First-principles data

diamond cubic Si (Fd-3m), interstitial Ta, charge +1, spin 1, about C3v symmetry, nucleus: Si with 4 Si at 2.33 to 2.36 Å, 4.82 Å from the atom with the most spin, mean of 3 alike; DD-PBE0 on HSE06 geometries (remark: the ground state is unsure; sensitive to the k-mesh; the isotropic part lacks core polarization); isotropic hyperfine interaction with the ²⁹Si nucleus: -13.8 MHz; b(²⁹Si) (A∥ = a + 2b): -1.66 MHz